r²SCAN-D4/SMD//B3LYP-D4 run on aqueous cleavage of the Si-H bond of Si(SiH3)(NH2)(OH)-H (a cluster model of silicon with nitrogen) by water, +3 explicit H2O, pure H2O, associative (remark: this method missed its lab check) finished: reactant-complex free energy at 25 °C, referenced to the free reactants = 10.9 kJ mol⁻¹, Gibbs free energy of the first transition state (Si-O bond formation and 2 H transfers) relative to the separated reactants at 25 °C = 44.1 kJ mol⁻¹, ΔG(separated reactants → intermediate adduct) at 25 °C = -11.0 kJ mol⁻¹, Gibbs energy ΔG of the second TS (silicon–hydrogen bond cleavage and 2 hydrogen transfers) relative to the separate reactants at 25 °C = 53.0 kJ mol⁻¹, Gibbs free energy change from the separated reactants to the product complex at 25 °C = -98.5 kJ mol⁻¹